substitutional In on an Hf site near the amorphous HfO₂/amorphous InGaZnO₄ interface, d = 1.5 Å from interface 1 into a-HfO₂, local coordination 6 × O
functional: HSE06
remark: one site in one model
net spin moment, q = -1: 0.00 μ_B
nearest-neighbour distance of the In atom (In–O), q = -1: 2.075 angstrom
q_IAO(In), charge state -1: 1.18 e